Calculated properties

1. free-standing α-Ga2O3(10-10) slab (corundum, R-3c) with 7 cation layers, orientation given in the axes of a 5.0 × 5.0 × 13.4 Å cell, both faces clean: r2SCAN+rVV10 (remark: not checked against measurements) average cation Bader charge in cation layer 1 from the surface (averaged over both surfaces) 1.87 e, average cation Bader charge in cation layer 2 from the surface (averaged over both surfaces) 1.95 e, average cation Bader charge in cation layer 3 from the surface (averaged over both surfaces) 1.97 e, average cation Bader charge in cation layer 4 from the surface (averaged over both surfaces) 1.97 e
2. a free-standing (001) film of 12 cation layers cut from polar orthorhombic (Pca21) Hf0.5Zr0.5O2, polar axis c, Hf and Zr in alternate planes, with 1 × (OH⁻ added on the positive face and H⁺ added on the negative face) per 26 Å² cell: r2SCAN+rVV10 (remark: not checked against measurements) mean cation q_Bader (cation layer 1 from the +P face) 2.63 e, mean cation q_Bader (cation layer 2 from the +P face) 2.67 e, mean cation q_Bader (cation layer 3 from the +P face) 2.67 e, mean cation q_Bader (cation layer 4 from the +P face) 2.67 e, mean cation q_Bader (cation layer 5 from the +P face) 2.67 e, mean cation q_Bader (cation layer 6 from the +P face) 2.67 e
3. vacuum-separated HfO2 (100) slab containing 2 cation planes and constructed from the non-centrosymmetric orthorhombic structure (space group Pca2_1), polar axis ∥ c, surface O-to-F exchange (2 F per O) at a coverage of 2 exchanged O per 25 Å² on each face: r2SCAN+rVV10 (remark: not checked against measurements) average cation Bader charge in cation layer 1 from the surface (averaged over both surfaces) 2.75 e
4. free-standing (0001) film of 5 cation layers cut from layered hexagonal (P63/mmc) ZnO, orientation given in the axes of a 3.4 × 3.4 × 4.4 Å cell, both faces clean: r2SCAN+rVV10 (remark: not checked against measurements) average cation Bader charge in cation layer 1 from the surface (averaged over both surfaces) 1.27 e, average cation Bader charge in cation layer 2 from the surface (averaged over both surfaces) 1.29 e, average cation Bader charge in cation layer 3 from the surface (averaged over both surfaces) 1.30 e
5. a free-standing (011) film of 7 cation layers cut from antipolar orthorhombic (Pbca) ZrO2, indexed on a 10.1 × 5.3 × 5.1 Å cell, bare: r2SCAN+rVV10 (remark: not checked against measurements) average cation Bader charge in cation layer 1 from the surface (averaged over both surfaces) 2.58 e, average cation Bader charge in cation layer 2 from the surface (averaged over both surfaces) 2.65 e, average cation Bader charge in cation layer 3 from the surface (averaged over both surfaces) 2.68 e, average cation Bader charge in cation layer 4 from the surface (averaged over both surfaces) 2.68 e
6. free-standing rutile (P42/mnm) GeO2(101) slab with 2 cation layers, adsorbate-free: r2SCAN+rVV10 (remark: not checked against measurements; the film left that phase as it relaxed, and what it became depends on the search) average cation Bader charge in cation layer 1 from the surface (averaged over both surfaces) 2.48 e
7. free-standing rutile (P42/mnm) TiO2(001) slab with 10 cation layers, 2×2 slab model with a 84 Å² cross section, 8 H2O added to each of its two faces: r2SCAN+rVV10 (remark: not checked against measurements) average cation Bader charge in cation layer 1 from the surface (averaged over both surfaces) 2.35 e, average cation Bader charge in cation layer 2 from the surface (averaged over both surfaces) 2.37 e, average cation Bader charge in cation layer 3 from the surface (averaged over both surfaces) 2.36 e, average cation Bader charge in cation layer 4 from the surface (averaged over both surfaces) 2.37 e, average cation Bader charge in cation layer 5 from the surface (averaged over both surfaces) 2.37 e
8. free-standing θ-Al2O3(100) slab (C2/m) with 6 cation layers, indexed on a 11.8 × 2.9 × 5.6 Å cell, 2×1 cell, with 1 × (O replaced by 2 F) on each face per 33 Å² cell: r2SCAN+rVV10 (remark: not checked against measurements) average cation Bader charge in cation layer 1 from the surface (averaged over both surfaces) 2.51 e, average cation Bader charge in cation layer 2 from the surface (averaged over both surfaces) 2.50 e, average cation Bader charge in cation layer 3 from the surface (averaged over both surfaces) 2.50 e
9. free-standing rutile (P42/mnm) SnO2(101) slab with 10 cation layers, adsorbate-free: r2SCAN+rVV10 (remark: not checked against measurements) average cation Bader charge in cation layer 1 from the surface (averaged over both surfaces) 2.47 e, average cation Bader charge in cation layer 2 from the surface (averaged over both surfaces) 2.59 e, average cation Bader charge in cation layer 3 from the surface (averaged over both surfaces) 2.60 e, average cation Bader charge in cation layer 4 from the surface (averaged over both surfaces) 2.60 e, average cation Bader charge in cation layer 5 from the surface (averaged over both surfaces) 2.60 e
10. free-standing rock-salt (Fm-3m) AlN(100) slab with 9 cation layers, adsorbate-free: r2SCAN+rVV10 (remark: not checked against measurements) average cation Bader charge in cation layer 1 from the surface (averaged over both surfaces) 2.44 e, average cation Bader charge in cation layer 2 from the surface (averaged over both surfaces) 2.47 e, average cation Bader charge in cation layer 3 from the surface (averaged over both surfaces) 2.47 e, average cation Bader charge in cation layer 4 from the surface (averaged over both surfaces) 2.47 e, average cation Bader charge in cation layer 5 from the surface (averaged over both surfaces) 2.47 e
11. free-standing wurtzite (P6_3mc) GaN(11-20) slab with 10 cation layers, double-sided HCl adsorption, 1 per side per 29 Å² cell: r2SCAN+rVV10 (remark: not checked against measurements) average cation Bader charge in cation layer 1 from the surface (averaged over both surfaces) 1.59 e, average cation Bader charge in cation layer 2 from the surface (averaged over both surfaces) 1.63 e, average cation Bader charge in cation layer 3 from the surface (averaged over both surfaces) 1.62 e, average cation Bader charge in cation layer 4 from the surface (averaged over both surfaces) 1.62 e, average cation Bader charge in cation layer 5 from the surface (averaged over both surfaces) 1.62 e
12. a free-standing (01-11) film of 6 cation layers cut from hexagonal (P-3m1) La2O3, indexed on a 3.9 × 3.9 × 6.1 Å cell, in-plane lattice relaxed, with areas as cut, bare: r2SCAN+rVV10 (remark: not checked against measurements) average cation Bader charge in cation layer 1 from the surface (averaged over both surfaces) 2.07 e, average cation Bader charge in cation layer 2 from the surface (averaged over both surfaces) 2.08 e, average cation Bader charge in cation layer 3 from the surface (averaged over both surfaces) 2.07 e